First-principles data

SOGGA11 predicts that IrPd2Mo (space group Cmcm, no. 63) has a calculated band gap of 0.00 eV.
DFT-r2SCAN gives MoN (space group P63/mmc) (+0.75% uniaxial strain along [0001]) a resistivity from phonons at 300 K (in the basal plane) of 13.70 μΩ cm, a resistivity from phonons at 300 K (along c) of 57.56 μΩ cm, an electron-phonon coupling constant λ of 0.735 and an electrons' mean free path at 300 K of 4.548 nm.
GFN1-xTB (tight binding) gives ordered Ge0.7Si0.3 (space group R3m, no. 160) an elastic constant C33 of 132.4 GPa, an elastic constant C44 of 33.58 GPa, a Poisson's ratio (Hill average) of 0.283, a Vickers hardness (empirical estimate) of 5.616 GPa, a longitudinal speed of sound in a polycrystal of 5.430 km/s and a transverse speed of sound in a polycrystal of 2.988 km/s.
DFT (LDA) predicts that Zn5MgS3Se3 (space group P3m1, no. 156) has a formation energy of -0.88 eV per atom.